When a (100) slab in vacuum with 6 cation layers cleaved from bulk α-PbO2-type TiO2 (space group Pbcn) (indexed in a 4.5 × 5.5 × 4.9 Å basis, double-sided HF adsorption, 1 per side per 27 Å² cell) is calculated with LDA on r2SCAN+rVV10 geometries (remark: not checked against measurements; these methods wrongly put other TiO2 phases below rutile), the energy relative to the bulk rutile (P42/mnm) phase and free HF at 0 K is 43.3 meV per cation and the energy of the crystal that it was cut from relative to the bulk rutile (P42/mnm) phase is -28.2 meV per cation.